{"compound": "Pt₅Si₄ (platinum silicide)", "space_group": "I4/m", "system": "(101)-oriented surface", "method": "r2SCAN meta-GGA", "surface energy per unit area [J m⁻²]": 1.3}
{"compound": "Ca7CuZn8O16", "space_group": "Pmn21", "system": "(100) surface", "method": "DFT (PBEsol)", "surface energy per unit area [J m⁻²]": 1.2}
{"compound": "MgIn4Al2SiP8", "space_group": "P2", "system": "(021) surface, another cut", "method": "r2SCAN+rVV10", "remark": "may be polar", "surface energy per unit area [J m⁻²]": 1.0}
{"compound": "BaCaPd4Si4", "space_group": "P4/mmm", "system": "(001) surface, another cut", "method": "r2SCAN meta-GGA", "surface energy per unit area [J m⁻²]": 0.9}